1. Ni-Cu-Al compound Ni3Cu2Al5 (space group Cmmm), (100) slab, 4.1-Å-thick slab: r²SCAN workfunction 4.75 eV
2. Mg4TiSiO8 (space group C2/m): B1WC calculated largest spacing between adjacent energy levels near the Fermi level 4.268 eV, calculated HOMO-LUMO gap 4.268 eV
3. CaYAuGe (calcium yttrium gold germanide) (space group F-43m), (110) slab, 7.5-Å-thick slab: PBEsol workfunction 3.52 eV
4. Fe-Pt-Pd-Ni compound Fe6PtPdNi2 (space group P4mm), (110) slab, 5.6-Å-thick slab: PBEsol workfunction 4.85 eV
5. Y-Zr-Co compound Y2ZrCo2 (space group Immm), (100) slab, 7.5-Å-thick slab: vdW-DF-C09 DOS within ~0.2 eV of EF 1.043 states/eV per atom
6. Ca-Pd compound Ca5Pd2 (space group P-1), Ta on the Ca site (4-fold site), sublattice concentration 1/20: r²SCAN length of lattice vector a 6.624 angstrom, unit cell dimension b 7.595 angstrom, c lattice constant 8.915 angstrom, ⟨dNN⟩ (dopant site, 4-fold coordination) 2.614 angstrom, ΔV/V (per-atom volumes) -2.169 %
7. Ru-Ir-Co compound Ru2IrCo (space group P-6m2), (11-20) slab, 6.7-Å-thick slab: PBEsol γ_surf 3.46 J/m^2
8. Ag-Sn compound Ag8Sn3 (space group C2/m), Al on the Sn site (next to 11 Ag and 1 Sn), sublattice concentration 1/9: r2SCAN+SOC (remark: doubtful: it includes the strain energy of another functional's geometry) energy of substitution -0.22 eV